Simulation summary

the reaction CCHC* → CHC* + C* on Si-terminated HfSi(210) (axes b < c < a) was studied in optB88-vdW//rev-vdW-DF2 (remark: not checked against measurements; the surface itself rearranges), where its reaction energy at infinite separation of the adsorbed species equals 1.05 eV. Within ωB97M-V//PBE0-D3(BJ), the gas-phase reaction ReCp(CO)2(N2) → ReCp(CO)2 + N2 (remark: not checked against measurements) is found to have a BDE at 298 K of 137.9 kJ/mol, a ΔG_rxn at 298 K and 1 bar of 94 kJ/mol, a ΔG_rxn at 500 K and 1 bar of 63 kJ/mol and a ΔG_rxn at 700 K and 1 bar of 33 kJ/mol. the F⁻ + TiF3·THF channel in gas-phase DEA to the adduct TiF4·THF (thf: tetrahydrofuran) was studied in PBE0-D3(BJ)//ωB97X-D3(BJ) (remark: not checked against measurements), where its thermodynamic threshold (T = 0 K) equals 2.05 eV. SiH2Cl2* → SiH2Cl* + Cl* on the Si-terminated NiSi2(111) surface was studied in rev-vdW-DF2 (remark: this method missed its lab check), where its activation energy (E_a) relative to the adsorbed reactant state equals 0.58 eV and its energy of the activated complex relative to the reactant in the gas phase equals 0.22 eV. An O atom (bonded to 1 In and 2 Ga; 3.84 Å from the defect) at interstitial H (charge -1; as a hydroxyl; nearest metals Ga at 2.4 Å, Ga at 2.5 Å, In at 2.7 Å, Ga at 2.8 Å and In at 3.0 Å) in amorphous In-Ga oxide (In:Ga = 3:1) was studied in LAK on r2SCAN geometries (remark: such values missed their lab check; a learned potential made the glass; it may ionize in a larger cell; metals trap two of the electrons, and in HSE06 such forms are almost never as stable as charge +1; includes a lasting rearrangement of the glass), where its C_Q(¹⁷O) equals 5.69 MHz. Within RPBE, a near-interface Si dangling bond (two Si neighbors and one O neighbor) in the HfO2/nitrided SiO2 gate stack on Si(001) (0.4 Å into the Si from interface 1, the upper (001) face of Si against SiO2, total charge 0, reaction: Si• + H2 → Si-H + H) (remark: one path at one site in one model; the released atom ends up bonded, not free; the same calculation in HSE06 missed its lab check) is found to have an initial-state energy on the reaction path, measured from the bare neutral dangling bond and isolated H2 of 0.30 eV, an apparent activation energy relative to the separated neutral dangling bond and gas-phase H2 of 1.25 eV and a reaction energy for infinitely separated reactants and products of 1.14 eV. the reactant complex (RC) for the ligand-exchange reaction CuCl + SiH(CH3)3 → CuH + SiCl(CH3)3 in the gas phase (singlet state) was studied in ωB97X-D3(BJ), where its d(Cu–Cl) for the bond broken by the reaction equals 2.10 Å, its Cu-Cl Mayer bond order (bond broken by the reaction) equals 0.95, its d(Si–H) for the bond broken by the reaction equals 1.59 Å, its Si-H Mayer bond order (bond broken by the reaction) equals 0.54, its Cu-H bond distance (bond that forms during the reaction) equals 1.58 Å and its Mayer bond order for the copper–hydrogen bond established in the course of the reaction equals 0.41. Within ωB97M-V/SMD//B3LYP-D4, the aqueous oxidation of the Si-Si bond of Si(OH)3-SiH3 (a cluster model of silicon) by peracetic acid with HF (microsolvated by 3 additional waters, 1 M etchant with its components preassociated, oxidation via a stepwise route) (remark: this method missed its lab check; the change with temperature is unreliable) is found to have a Δ‡G at 80 °C (greatest increase from the reactants or any preceding local minimum) of 93.2 kJ/mol and a log10 of the Eyring rate constant per bond (s⁻¹) at 80 °C and 1 M preassociated etchant of -0.9. an isolated neutral He–V atom pair (zero of energy at infinitely separated atoms, lowest electronic state obtained) was studied in scalar-relativistic CCSD(T) (remark: not checked against measurements), where its interaction potential at an internuclear distance of 2.2 Å equals 0.480 eV and its interaction potential at an internuclear distance of 2.4 Å equals 0.321 eV. Within LAK on r2SCAN geometries, a Zn atom (neighbours O at 1.95, 1.96 and 1.99 Å; H at 1.67 Å; nearest metal Zn at 2.79 Å; 1.67 Å from the defect) at interstitial H (charge -1; as H on metal; nearest metals Zn at 1.7 Å, Zn at 1.8 Å, Zn at 2.2 Å, Zn at 2.7 Å and Zn at 2.9 Å) in non-crystalline In–Ga–Zn oxide with [In]:[Ga]:[Zn] = 1:1:4 (remark: such values missed their lab check; a learned potential made the glass; usually not the lowest form at this charge) is found to have a C_Q(⁶⁷Zn) of 16.9 MHz and a η (EFG) of 0.52. Within r2SCAN+rVV10, antipolar Pbca ZrO2 co-doped with 3.12% Al and 3.12% Gd on the cation sublattice and charge-compensated by 1.56% vacancies on the O sublattice (zero pressure, one Zr30AlGdO63 SQS) is found to have an effective coordination number of O of 3.4 and a mean bond length around O of 2.136 Å. trigonal barium disilicide (at the r2SCAN equilibrium geometry) was studied in r2SCAN + spin-orbit coupling + Boltzmann transport with a constant mean free path (remark: the same calculation in r2SCAN missed its lab check), where its 1/(e·abs(mean R_H)) at 295 K equals 5.19 ×10²² cm⁻³ and its μ_Hall/ℓ (T = 295 K, MFP ℓ in nm) equals 0.428 cm2/V·s. Within optB88-vdW//r2SCAN+rVV10, the reaction AlMe3 → C3H8Al* + H* (by C-H scission; AlMe3 = trimethylaluminium) on bare W(110) surface (1.13 nm² supercell) (remark: r2SCAN+rVV10 missed its lab check on barriers; a lower path may exist) is found to have an activation barrier relative to the adsorbed state of 0.49 eV and a ΔE_TS (vs. separated reactants) of -1.22 eV. A gain peak (mostly the bend of OH bonded to Hf and Si) in the infrared difference spectrum (after less before, reacting groups only, field normal to the surface, 20 cm-1 line width) of the step O-H* + HfCl4 → O-HfCl3* + HCl on amorphous SiO2 with 4.1 OH/nm² (cell area 1.5 nm²) was studied in r2SCAN+rVV10 (remark: such values missed their lab check in r2SCAN+rVV10; one small patch, and a learned potential made the glass; the product may have lower forms), where its wave number (harmonic) equals 1206 cm^-1. Gd-doped polar orthorhombic Hf0.5Zr0.5O2 (Pca2₁) with Gd on 6.25% of cation sites and charge-compensating vacancies on 1.56% of O sites ((111) film, in-plane biaxial strain -2%, a single quasi-random Hf15Zr15Gd2O63 configuration, best (lowest) unconstrained path found for reversing P in 32 f.u.) was studied in HSE06 on r2SCAN+rVV10 geometries (remark: not checked against measurements), where its activation barrier for ferroelectric switching equals 35.7 meV per formula unit. The reaction H* + H* → H2(g) (recombinative desorption) at the two atoms of one dimer (Si-H and Si-H) on otherwise clean Si(001)-2×1, strained by +3.0% in its plane (2.51 nm² cell) was studied in transition-state theory on rev-vdW-DF2//r2SCAN+rVV10 (remark: r2SCAN+rVV10 missed its lab check on barriers), where its log10(k/s⁻¹) at 400 °C equals -3.4, its log10(k/s⁻¹) at 600 °C equals 0.5, its log10(k/s⁻¹) at 800 °C equals 2.9 and its log10(k/s⁻¹) at 1000 °C equals 4.6. Within r2SCAN+rVV10, the reaction Mg(acnac)* + Hacnac(g) → Mg(acnac)2* + H* (on O) (acnac = 4-iminopent-2-en-2-olate) at a top Mg atom (originally bonded to 5 O) on adsorbate-free MgO(100) (1.41 nm² surface cell) (remark: not checked against measurements) is found to have a ligand uptake energy (negative = exothermic) of -1.33 eV. Within PBEsol on r2SCAN+rVV10 geometries, an m-ZrO2 (-111) slab in vacuum (P21/c, 5 cation layers) (NH-for-O exchange at a coverage of 4 per 44 Å² on each surface) (remark: not checked against measurements) is found to have a surface energy σ (mean of both faces, relative to the crystal and free NH3 and H2O at 0 K) of 2.62 J m⁻², a formation energy relative to bulk monoclinic P21/c and gas-phase NH3 and H2O at 0 K of 725.7 meV per cation and a reaction energy relative to the bare film per O replaced by NH, with NH3 consumed and H2O released (negative if favorable) of 1.065 eV. Within DFT (r2SCAN), an O atom (bonded to 2 In, 1 Ga and 1 Zn; 3.19 Å from the defect) at an O vacancy (charge 0; the missing O was bonded to 1 In and 3 Ga; nearest metals Ga at 1.8 Å, Ga at 2.3 Å, Ga at 2.3 Å, In at 2.4 Å and Ga at 3.6 Å) in non-crystalline InGaZnO4 (remark: such values missed their lab check; a learned potential made the glass; it may ionize in a larger cell) is found to have a C_Q(¹⁷O) of 2.78 MHz and a η (EFG) of 0.50. BH(NH2)⁺ formation from gas-phase BH2(NH2) (e⁻ + BH2(NH2) → BH(NH2)⁺ + H + 2e⁻) was studied in ωB97M-V//ωB97X-D3(BJ) (remark: not checked against measurements), where its thermodynamic threshold (T = 0 K) equals 11.34 eV. Within r2SCAN + Landauer transport, an hcp Ru bicrystal boundary of symmetric tilt type, GB plane (10-18), tilt axis [1-210] (remark: this method missed its lab check) is found to have a RA product of 0.689 fΩ m², a mean electron reflectivity of 54.2 % and an area-normalized Landauer conductance of 0.7869 ×10¹⁵ S/m². orthorhombic zirconium digermanide (Cmcm) (after r2SCAN structural relaxation, unit cell with c < a < b) was studied in hybrid DFT (HSE06), where its G/A (ballistic) across (111) equals 0.333 ×10¹⁵ S/m². Within r2SCAN+rVV10, a surface Mo atom (bonded to O and 10 Mo, and to 2 O of the adsorbate; 1.1 Å below the adsorbate-free surface's top heavy atom; one of 3 alike) beside intact adsorbed RuO4 on Mo(110)-(2×1) with 0.5 ML of O in threefold hollow sites (areal coverage of 0.89 per square nanometer) (remark: partly dissociated, with a bond stretched by over 18%; at best metastable, as a reacted form is lower; a bond of the surface opens) is found to have a Mo-O bond distance of 2.08 Å, a shortest Mo-Mo bond distance of 2.71 Å, a length of the longest molybdenum–molybdenum bond of 3.19 Å, a closest Mo–O contact distance to the adsorbate of 2.05 Å and a distance from Mo to its farthest bonded O neighbour in the adsorbate of 2.18 Å. Within RPBE//rev-vdW-DF2, dissociation of adsorbed C2H2 into 2 adsorbed CH on Ir(111) at a C precoverage of 3.9 nm⁻² (surface cell area 1.03 nm²) (remark: not checked against measurements; the search may have missed a lower arrangement of the layer) is found to have a reaction energy at infinite separation of the adsorbed species of -0.23 eV.